DFT results

- Y3BiSe4F4 (P3m1, no. 156): r2SCAN+rVV10+SOC orientationally averaged effective hole mass (harmonic average) 0.660 m0, BiSeF–YSeF mixing energy (P3m1 endmembers as reference) -12.50 meV per atom
- Ta2Nb2Co4Si3Ge (I-42m): r2SCAN meta-GGA (remark: doubtful) orientationally averaged effective hole mass (harmonic average) 1.137 m0
- Al2SSe2 (Imm2, no. 44): DFT (PBEsol) orientationally averaged effective hole mass (harmonic average) 1.157 m0, Hill-averaged shear modulus GH 20.20 GPa, Hill-averaged Young's modulus 49.75 GPa, ν_VRH 0.232, polycrystalline P-wave velocity 4.109 km/s
- ordered Mg0.8Zn0.2S (I4/m, no. 87): DFT (PBEsol) (remark: doubtful) orientationally averaged effective hole mass (harmonic average) 0.714 m0
- scandium aluminum tungsten oxide ScAlWO6 (P312, no. 149): AK13 (remark: doubtful) orientationally averaged effective hole mass (harmonic average) 2.273 m0
- YBiO2S (P3m1, no. 156): r2SCAN+rVV10 orientationally averaged effective hole mass (harmonic average) 0.654 m0
- HfAuGa (F-43m): WC orientationally averaged effective hole mass (harmonic average) 0.744 m0
- Rb2KTlI4 (P2/m): LAK (remark: doubtful) orientationally averaged effective hole mass (harmonic average) 1.753 m0
- cesium rubidium magnesium chloride CsRbMg2Cl6 (Fm-3m, no. 225): r2SCAN+D3(BJ)-ATM (remark: doubtful) orientationally averaged effective hole mass (harmonic average) 1.295 m0
- aluminum indium gallium nitride Al2In2GaN5 (R-3m, no. 166): TASK orientationally averaged effective hole mass (harmonic average) 0.701 m0
- ZnAl2Se3S (Cm): LDA+U (remark: doubtful) orientationally averaged effective hole mass (harmonic average) 0.637 m0
- nickel niobium vanadium oxide NiNbVO6 (P1, no. 1): DFT (PBEsol) (remark: doubtful) orientationally averaged effective hole mass (harmonic average) 1.587 m0